Simulation summary

crystal  system  method  remark  ΔG‡(25 °C, largest rise from reactants or any earlier minimum) [kJ/mol]  log₁₀(k_TST/s⁻¹) per bond (25 °C, [etchant] = 1 M)
rupture of the Si–O linkage in an anionic cluster model of borosilicate glass, SiF3-OB(OH)3⁻, by H3PO4 with water as solvent  associative pathway, 3 additional explicit waters, etchant concentration 1 mol/L  ωB97M-V/C-PCM//B3LYP-D4  this method missed its lab check  38.8  6.0